| formula | case | method | remark | initial-state In 1s core-level binding energy shift relative to the In average in the defect-free film [eV] | defect-induced initial-state shift in the In 1s binding energy of the same atom [eV] |
|---|---|---|---|---|---|
| non-crystalline In-Ga oxide of metal composition In:Ga = 3:1 | In atom (bonded to 5 O and 1 H; to 6 O without the defect; 2.03 Å from the defect) at an O vacancy holding one H (charge -1; as H on metal; the missing O was bonded to 3 In and 1 Ga; nearest metals In at 1.9 Å, In at 2.0 Å, Ga at 2.1 Å, In at 2.7 Å and Ga at 3.7 Å) | r²SCAN | not checked against measurements; a learned potential made the glass; it may ionize in a larger cell; metals trap two of the electrons, and in HSE06 such forms are almost never as stable as charge +1; without the cell's charged background, about 0.2 eV higher per unit of positive charge; with the core hole its sign may differ | 0.22 | 0.44 |